Computed values

Calculations on tetragonal NbSiO4 [I4_1/amd, No. 141] (start: r²SCAN) with DFT (r²SCAN) yield a band gap of the r2SCAN starting point for G0W0 of 0.91 eV.
With DFT (r²SCAN), we obtain for orthorhombic Sr2CuF6 [Cmce, No. 64] (start: r²SCAN) a band gap of the r2SCAN starting point for G0W0 of 2.55 eV.
Calculations on SrNi2(AsO4)2 [R-3] (start: r²SCAN) with DFT (r²SCAN) yield a band gap of the r2SCAN starting point for G0W0 of 3.03 eV.
With DFT (r²SCAN), we obtain for tetragonal BaLaMgRuO6 [I-4, No. 82] (start: r²SCAN) a band gap of the r2SCAN starting point for G0W0 of 1.18 eV.
With DFT (r²SCAN), we obtain for monoclinic Na2CuF4 [P2_1/c, No. 14] (start: r²SCAN) a band gap of the r2SCAN starting point for G0W0 of 1.76 eV.
Calculations on rhombohedral CaMnF6 [R-3, No. 148] (start: r²SCAN) with DFT (r²SCAN) yield a band gap of the r2SCAN starting point for G0W0 of 3.54 eV.
With DFT (r²SCAN), we obtain for orthorhombic LiNiSbO4 [Imma, No. 74] (start: r²SCAN) a band gap of the r2SCAN starting point for G0W0 of 1.85 eV.